First-principles data

Formula & Case & Theory & Remark & Dopant-induced linear strain normalized to dopant density [Å³] & Calculated E_g(strained) − E_g(unstrained) for the dopant-induced lattice strain alone [eV] \\
\hline
O-doped SiGe (F-43m, 6.25% of Ge sites substituted, 1.5×10²¹ cm⁻³) & ordered alloy, periodic array of neutral dopants, at the undoped r2SCAN lattice, site symmetry mm2 & r²SCAN & not checked against measurements; the host is distorted throughout the cell & -5.48 & -0.037 \\